First-principles data

N12 run on rhombohedral ordered Zr0.25Ti0.75Se2 (R-3m) finished: DOS within ~0.4 eV of EF = 0.321 states/eV per atom
BLYP run on trigonal Ta2W7 (P-3m1), using the V2W7 cell parameters finished: DOS within ~0.2 eV of EF = 0.400 states/eV per atom
DFT-HSE06 run on tetragonal Rb2LiAuH6 (I4/mmm), uniaxial strain ∥ [100]: +1%, transverse dimensions constant finished: calculated band-gap energy = 3.63 eV
SevenNet-0 (machine-learned potential) run on W6NiGa (Pm-3) finished: volume per atom = 15.3 Å^3/atom